Computed values

compound, space group, case, theory, remark, mean electron mass [electron masses]
NaInO2 (sodium indate), R-3m, uniaxial strain ∥ [0001]: -2.25%, GGA-PBEsol, -, 0.27
ordered Sc0.5In0.25Al0.25N, R-3m, -, GGA-PBEsol, -, 0.53
antifluorite Li2Se, Fm-3m, -1.6% uniaxial strain along [001], r²SCAN, -, 0.38
B1 calcium sulphide, -, uniaxial strain ∥ [001]: -2%, r2SCAN+rVV10, doubtful, 0.41